Computed values

A surface Ga atom (bonded to 4 O, and to 2 O of the adsorbate; 1.9 Å below the adsorbate-free surface's top heavy atom) beside the adsorbed product of the step OH* + CF3COOH → O2CCF3* + H2O on (010) β-Ga₂O₃ hydroxylated to 5.8 bridging and 5.8 terminal OH/nm² (coverage 0.73 per nm²) was studied in PBEsol ΔSCF on r²SCAN+rVV10 geometries (remark: its lab check passed, but had no case like this; the product may have lower forms), where its XPS chemical shift of Ga 2p3/2 from the substrate component equals 0.23 eV.